| formula | system | theory | remark | result |
|---|---|---|---|---|
| (101)-oriented α-cristobalite SiO2 with single ≡Si–OH groups at a surface concentration of 4.9 nm⁻² | MoCl5 adsorbed on a full inhibitor layer of (dimethylamino)trimethylsilane (bound by SiMe3(NMe2) + H* → SiC3H9* + C2H7N; 2.5 per nm²), 1.63 nm² cell | r2SCAN+rVV10 | - | minimum interatomic distance between Cl of the adsorbed molecule and H of the inhibitor layer 2.79 Å; Mo height of the precursor above the pristine layer's top heavy atom 2.2 Å; q_Bader of the adsorbed molecule -0.02 e |
| amorphous Al2O3 surface with an OH density of 7.2 nm⁻² | MoO2Cl2 adsorbed on a full inhibitor layer of octylphosphonic acid (bound by OctPO3H2 → OctPO3H2*; 4.5 per nm²), less one molecule per cell,, 1.11 nm² cell | r2SCAN+rVV10 | one patch of a glass that a learned potential made; the reference layer relaxed to a lower form; the slab has a lower form | minimum interatomic distance between Cl of the adsorbed molecule and H of the inhibitor layer 2.04 Å; minimum interatomic distance between Mo of the adsorbed molecule and O of the inhibitor layer 2.11 Å; Mo height of the precursor above the pristine layer's top heavy atom -7.3 Å; q_Bader of the adsorbed molecule -0.13 e |